clean (100) surface of TiN, Si atom (bonded to 4 F, and to N of the surface) of intact adsorbed SiF4, 0.86 nm⁻² coverage | PBEsol ΔSCF on r2SCAN+rVV10 geometries (remark: not checked against measurements) | shift in Si 2p3/2 core ionisation energy (binding energy plus adsorbate-free surface work function) relative to silicon attached to 4 F in SiF₄ gas: -4.95 eV
hydroxylated monoclinic HfO2(-111), with 2.3 terminal OH and 2.3 bridging OH per nm², Si atom (bonded to 3 C and Cl) of intact adsorbed SiMe3Cl, coverage 0.76 per nm² | HSE06 ΔSCF on r2SCAN+rVV10 geometries (remark: not checked against measurements; at best metastable, as a reacted form is lower) | Si 2p3/2 core-level shift with respect to Si bound to 3 C and Cl in gaseous trimethylchlorosilane: -0.13 eV
bare (001) surface of C54-TiSi₂, Si atom (bonded to 3 H, and to Si and Ti of the surface) of intact adsorbed Si2H6, 0.64 nm⁻² coverage | PBEsol ΔSCF on r2SCAN+rVV10 geometries (remark: not checked against measurements; the thin slab distorts; the surface is metastable, as it has a lower form; partly dissociated, with a bond stretched by over 18%; at best metastable, as a reacted form is lower) | ΔBE(Si 2p3/2) vs. Si bonded to 3 H and Si in Si₂H₆(g) after adding Φ of the adsorbate-free surface: -2.81 eV
SiO₂ (amorphous, 4.1 surface OH per nm²), Si atom (in Cl4Si2; bonded to Cl and Si, and to 2 O of the surface) of the adsorbed product of the step O-H* + O-Si(SiCl3)Cl2* → (O)2Si(SiCl3)Cl* + HCl (earlier: Si2Cl6 binds at O-H and loses Cl as HCl; SiCl3 = trichlorosilyl), 0.69 nm⁻² coverage | r2SCAN ΔSCF on r2SCAN+rVV10 geometries (remark: not checked against measurements; one small patch, and a learned potential made the glass; the surface is metastable, as it has a lower form; the product may have lower forms) | Si 2p3/2 XPS chemical shift referenced to the Si atom bonded to Si and 3 Cl in the free Si₂Cl₆ molecule: -0.64 eV | initial-state Si 2p3/2 CLS vs. Si with 3 Cl and one Si as nearest neighbors in Si₂Cl₆ vapor: -0.31 eV | final-state contribution to the Si 2p3/2 core-level shift relative to Si bonded to 3 Cl and Si in gas-phase Si₂Cl₆: -0.33 eV
adsorbate-free Cu(111), Si atom (in C2H6Si; bonded to 2 C, and to 3 Cu of the surface) of the adsorbed product of the step SiMe3* → SiMe2* + Me* (earlier: SiMe3(NMe2) dissociates at its bond to NMe2), 1.14 nm⁻² coverage | RPBE ΔSCF on r2SCAN+rVV10 geometries (remark: not checked against measurements; the product may have lower forms) | core-level Si 2p3/2 binding-energy shift (relative to Si bonded to N and 3 C in gaseous SiMe3(NMe2), after adding the adsorbate-free surface's work function): -1.95 eV
(111)-oriented silicon with its outermost atoms capped 1:1 by OH, Si atom (in C3H9Si; bonded to 3 C, and to O of the surface) of the adsorbed product of the step O-H* + SiMe3(NMe2) → O-SiMe3* + HNMe2, 0.87 nm⁻² coverage | HSE06 ΔSCF on r2SCAN+rVV10 geometries (remark: not checked against measurements; an idealized termination; the product may have lower forms) | ΔBE(Si 2p3/2) vs. Si bonded to N and 3 C in Me3SiNMe2(g): -0.52 eV
adsorbate-free Al(111), Si atom (in ClH2Si; bonded to 2 H and Cl, and to Al of the surface) of reacted SiH2Cl2 (split into ClH2Si (on Al) and Cl (on Al)), 0.91 nm⁻² coverage | PBEsol ΔSCF on r2SCAN+rVV10 geometries (remark: not checked against measurements; other products may be lower) | EB(Si 2p3/2) + Φ(adsorbate-free surface) − EB(Si 2p3/2, Si bonded to 2 H and 2 Cl in SiH₂Cl₂ gas): -4.27 eV
adsorbate-free Ir(111), Si atom (in Cl3Si; bonded to 3 Cl, and to Ir of the surface) of reacted SiCl4 (split into Cl3Si (on Ir) and Cl (on Ir)), 0.98 nm⁻² coverage | RPBE ΔSCF on r2SCAN+rVV10 geometries (remark: not checked against measurements; other products may be lower) | shift in Si 2p3/2 core ionisation energy (binding energy plus adsorbate-free surface work function) relative to silicon attached to 4 Cl in SiCl₄ gas: -3.25 eV
InGaZnO₄ (amorphous, 6.9 surface OH per nm²), Si atom (in a molecule with no bond to the surface; bonded to N and 3 C; one of 2 alike) of intact adsorbed SiMe3(NHSiMe3), 0.86 nm⁻² coverage | HSE06 ΔSCF on r2SCAN+rVV10 geometries (remark: not checked against measurements; one small patch, and a learned potential made the glass; the surface is metastable, as it has a lower form) | core-level Si 2p3/2 binding-energy shift (relative to Si bonded to N and 3 C in gaseous SiMe3(NHSiMe3)): -0.42 eV
amorphous Si3N4 with 4.3 NH2 and 4.3 NH per nm², Si atom (in C3H9Si; bonded to 3 C, and to N of the surface) of reacted SiHMe3 (split into C3H9Si (on N) and H (on Si)), coverage 0.86 per nm² | r2SCAN ΔSCF on r2SCAN+rVV10 geometries (remark: not checked against measurements; one small patch, and a learned potential made the glass; the surface is metastable, as it has a lower form; other products may be lower) | core-level Si 2p3/2 binding-energy shift (relative to Si bonded to H and 3 C in gaseous SiHMe3): -1.25 eV | initial-state part of the Si 2p3/2 shift (relative to Si bonded to H and 3 C in gaseous SiHMe3): -0.17 eV | final-state (screening) part of the Si 2p3/2 shift (relative to Si bonded to H and 3 C in gaseous SiHMe3): -1.08 eV
adsorbate-free Rh(111), Si atom (bonded to 4 O) of intact adsorbed Si(OEt)4, 1.01 nm⁻² coverage | RPBE ΔSCF on r2SCAN+rVV10 geometries (remark: not checked against measurements; the hole is probably overscreened in this small cell) | core-level Si 2p3/2 binding-energy shift (relative to Si bonded to 4 O in gaseous Si(OEt)4, after adding the adsorbate-free surface's work function): 0.72 eV
bare m-ZrO₂(-111) surface, Si atom (in C3H9Si; bonded to 3 C, and to O of the surface) of reacted SiHMe3 (split into C3H9Si (on O) and H (on Zr)), 0.75 nm⁻² coverage | r2SCAN ΔSCF on r2SCAN+rVV10 geometries (remark: not checked against measurements; other products may be lower) | core-level Si 2p3/2 binding-energy shift (relative to Si bonded to H and 3 C in gaseous SiHMe3): 0.02 eV | initial-state part of the Si 2p3/2 shift (relative to Si bonded to H and 3 C in gaseous SiHMe3): 1.15 eV | final-state (screening) part of the Si 2p3/2 shift (relative to Si bonded to H and 3 C in gaseous SiHMe3): -1.13 eV
clean NiSi(010) slab (Miller indices referred to the Pnma cell with b shortest), Si atom (bonded to H and 3 Cl, and to Si of the surface) of intact adsorbed SiHCl3, 0.89 nm⁻² coverage | RPBE ΔSCF on r2SCAN+rVV10 geometries (remark: not checked against measurements; the thin slab distorts; the surface is metastable, as it has a lower form; at best metastable, as a reacted form is lower) | vacuum-referenced Si 2p3/2 BE shift (WF of the adsorbate-free surface added) from Si coordinated to H and 3 Cl in SiHCl₃ vapor: -3.57 eV
0.25 ML O(hcp)/Ru(0001)-(2×2), Si atom (bonded to 3 Cl and Si) of intact adsorbed Si2Cl6, 0.99 nm⁻² coverage | r2SCAN ΔSCF on r2SCAN+rVV10 geometries (remark: not checked against measurements; at best metastable, as a reacted form is lower) | ΔBE(Si 2p3/2) vs. Si bonded to 3 Cl and Si in Si₂Cl₆(g) after adding Φ of the adsorbate-free surface: -2.35 eV | initial-state contribution to the Si 2p3/2 core-level shift relative to Si bonded to 3 Cl and Si in gas-phase Si₂Cl₆ (work function of the adsorbate-free surface added): -0.08 eV | Si 2p3/2 final-state shift vs. Si bonded to 3 Cl and one Si in gas-phase Si₂Cl₆ after addition of the adsorbate-free substrate's work function: -2.27 eV
Al₂O₃ (amorphous, 7.2 surface OH per nm²), Si atom (bonded to 2 H and I, and to O of the surface) of intact adsorbed SiH2I2, 0.90 nm⁻² coverage | HSE06 ΔSCF on r2SCAN+rVV10 geometries (remark: not checked against measurements; one small patch, and a learned potential made the glass; the surface is metastable, as it has a lower form; partly dissociated, with a bond stretched by over 18%; a bond of the surface opens) | EB(Si 2p3/2) − EB(Si 2p3/2, Si bonded to 2 H and 2 I in SiH₂I₂ gas): -0.81 eV
clean (100) surface of MgO, Si atom (bonded to 3 H and N, and to O of the surface) of intact adsorbed SiH3(NiPr2), 0.71 nm⁻² coverage | r2SCAN ΔSCF on r2SCAN+rVV10 geometries (remark: not checked against measurements) | Si 2p3/2 core-level shift with respect to gaseous SiH₃(NiPr₂) (its Si bound to 3 H and N): -1.30 eV | initial-state part of the Si 2p3/2 shift (relative to Si bonded to 3 H and N in gaseous SiH3(NiPr2)): -0.04 eV | final-state (screening) part of the Si 2p3/2 shift (relative to Si bonded to 3 H and N in gaseous SiH3(NiPr2)): -1.26 eV
adsorbate-free W(110), Si atom (in C5H16NSi2; bonded to N and 3 C) of reacted SiMe3(NHSiMe3) (split into C5H16NSi2 (on W) and CH3 (on W)), 0.88 nm⁻² coverage | RPBE ΔSCF on r2SCAN+rVV10 geometries (remark: not checked against measurements; other products may be lower) | core-level Si 2p3/2 binding-energy shift (relative to Si bonded to N and 3 C in gaseous SiMe3(NHSiMe3), after adding the adsorbate-free surface's work function): -0.10 eV
clean (110) surface of NiAl, Si atom (in Cl5Si2; bonded to 3 Cl and Si) of reacted Si2Cl6 (split into Cl5Si2 (on Ni) and Cl (on Al and Ni)), 1.08 nm⁻² coverage | r2SCAN ΔSCF on r2SCAN+rVV10 geometries (remark: not checked against measurements; other products may be lower) | ΔBE(Si 2p3/2) vs. Si bonded to 3 Cl and Si in Si₂Cl₆(g) after adding Φ of the adsorbate-free surface: -2.13 eV | initial-state contribution to the Si 2p3/2 core-level shift relative to Si bonded to 3 Cl and Si in gas-phase Si₂Cl₆ (work function of the adsorbate-free surface added): -0.32 eV | Si 2p3/2 final-state shift vs. Si bonded to 3 Cl and one Si in gas-phase Si₂Cl₆ after addition of the adsorbate-free substrate's work function: -1.81 eV
bare RuAl(110), Si atom (in SiH2; bonded to 2 H, and to 2 Ru of the surface) of reacted SiH4 (split into SiH2 (on Ru) and 2 × H (on Ru)), coverage 1.00 per nm² | r2SCAN ΔSCF on r2SCAN+rVV10 geometries (remark: not checked against measurements; other products may be lower) | shift in Si 2p3/2 core ionisation energy (binding energy plus adsorbate-free surface work function) relative to silicon attached to 4 H in SiH₄ gas: -3.63 eV | initial-state (IS) shift of the Si 2p3/2 core-electron binding energy from that of Si attached to 4 H in gaseous SiH₄, corrected by adding the adsorbate-free surface's work function: 0.15 eV | core-hole screening part of ΔEB(Si 2p3/2) relative to Si coordinated by 4 H in SiH₄(g), with the adsorbate-free work function Φ added: -3.78 eV